{"compound": "transition state in the aqueous cleavage of the Si-Si bond of SiH2(SiH3)-SiH3 (a cluster model of silicon) by two HF", "system": "3 further explicit waters, etchant at 1 mol/L, its parts already together, direct path with no adduct; at this point: Si-F forms, Si-Si breaks and 5 H transfers", "method": "ωB97M-V/SMD//B3LYP-D4", "Si-Si Wiberg bond order (bond to the leaving group)": 0.21, "intrinsic atomic orbital charge on the central Si [e]": 0.80, "intrinsic atomic orbital charge on the leaving Si [e]": -0.06, "Si-F Wiberg bond order (forming bond)": 0.52}
{"compound": "the intermediate in the aqueous cleavage of the Si-Si bond of Si(OSiH3)(SiH3)(OH)-SiH3 (a cluster model of silicon with oxygen) by HF", "system": "3 further explicit waters, etchant at 1 mol/L, associative path; at this point: adduct", "method": "ωB97M-V/SMD//B3LYP-D4", "Si-Si Wiberg bond order (bond to the leaving group)": 0.90, "intrinsic atomic orbital charge on the central Si [e]": 1.13, "intrinsic atomic orbital charge on the leaving Si [e]": 0.30, "Si-F Wiberg bond order (new bond)": 0.41}
{"compound": "the first transition state in the aqueous oxidation of the Si-Si bond of SiH-Si at a corner of a ten-atom cage cut from silicon and capped with H, as on a (111) face (a cluster model of silicon) by HO2⁻", "system": "3 further explicit waters, etchant at 1 mol/L, multistep oxidation; at this point: Si-O forms", "method": "ωB97M-V/SMD//B3LYP-D4", "Si-Si Wiberg bond order (bond to the leaving group)": 0.98, "intrinsic atomic orbital charge on the central Si [e]": 0.03, "intrinsic atomic orbital charge on the leaving Si [e]": 0.34}
{"compound": "transition state in the aqueous cleavage of the Si-Si bond of SiH(GeH3)2-SiH3 (a cluster model of SiGe) by HF", "system": "3 further explicit waters, etchant at 1 mol/L, direct path with no adduct; at this point: Si-F forms, Si-Si breaks and 3 H transfers", "method": "ωB97M-V/SMD//B3LYP-D4", "Si-Si Wiberg bond order (bond to the leaving group)": 0.10, "intrinsic atomic orbital charge on the central Si [e]": 0.76, "intrinsic atomic orbital charge on the leaving Si [e]": -0.16, "Si-F Wiberg bond order (forming bond)": 0.56}